DFT results

compound & symmetry & system & theory & remark & result \\
\hline
monoclinic YTl2BiSeS3 & Pm & - & r2SCAN & - & ρ 6.643 g/cm^3; mean NN distance 2.895 Å; lattice parameter along the a axis 7.136 Å; b-axis lattice constant 4.106 Å; length of lattice vector c 7.882 Å; angle between the a and c axes of the conventional cell 107.3 deg \\
tetragonal In2SeCl4 & I4/mmm & - & rev-vdW-DF2 & - & E_form -0.73 eV/atom \\
triclinic scandium copper oxide (Sc3CuO6) & P-1 & - & MACE-MPA-0 (machine-learned potential) & - & V/N 11.2 Å³/atom \\
Cs2H2S & I4/mmm & - & DSH & - & calculated minimum direct energy gap 4.854 eV \\
monoclinic HgZn3S2Se2 & Pm & - & LDA & doubtful: it includes the strain energy of another functional's geometry & E_form -0.61 eV/atom \\
monoclinic Cd2Sn2PAs3 & C2 & - & PBEsol & - & lattice parameter along the a axis 13.30 Å; b-axis lattice constant 6.066 Å; length of lattice vector c 6.032 Å; ρ 5.483 g/cm^3; mean NN distance 2.570 Å; angle between the a and c axes of the conventional cell 116.7 deg \\
trigonal PbRuTeO6 & P312 & P = 2.5 GPa & PBEsol & - & softest optical mode frequency at q = 0 (negative if unstable) 88.95 cm-1 \\
rhombohedral radium strontium oxide (RaSrO2) & R-3m & - & PBEsol & - & V/N 19.7 Å³/atom \\
hexagonal hafnium zinc nitride (Hf2ZnN) & P63/mmc & - & SG4 & - & mean density of states in a window of roughly ±0.2 eV centred on E_F 0.383 states/eV per atom \\
Sn3Ge4C & P3m1 & at 6 GPa & BEEF-vdW & - & V/N 23.2 Å³/atom \\
monoclinic copper tantalum oxide (CuTaO3) & C2/m & - & HSE06 & - & V/N 14.1 Å³/atom \\
tetragonal Ca-Pt-Pd compound Ca2PtPd & P4/mmm & - & HSE12s & - & elastic tensor component C13 49.53 GPa; elastic tensor component C33 71.80 GPa; elastic tensor component C44 26.11 GPa; ν_VRH 0.323; speed of sound (longitudinal, polycrystalline) 3.616 km s⁻¹; isotropic aggregate V_S 1.847 km s⁻¹ \\